Calculated properties

Cs2SiCl5I (space group I4mm); DD-r²SCANH; theoretical band gap: 4.80 eV
gray Se, (10-10) biaxial strain, ε = -3%; Hartree-Fock; theoretical band gap: 7.51 eV [experiment: unstrained Se (P3121): band gap 1.8 eV (298 K)]
Sc3BiSe4Te2 (space group Cm); r²SCAN+rVV10; theoretical band gap: 1.12 eV
rubidium thallium indium oxide Rb2TlInO4 (space group P2/m, No. 10); r²SCAN0; theoretical band gap: 3.46 eV
Y3AuNiCuAl3 (space group P-6, No. 174); MS0; theoretical band gap: 0.00 eV
B2 CoGa (space group Pm-3m), at 6 GPa; SCAN; theoretical band gap: 0.00 eV
indium aluminum arsenide In3AlAs4 (space group Amm2, No. 38); PBEsol (remark: doubtful: the gap is so narrow that the bands may be crossed or inverted); theoretical band gap: 0.07 eV
ScGaAlN3 (space group Imm2), at 5 GPa; r2SCAN; theoretical band gap: 2.10 eV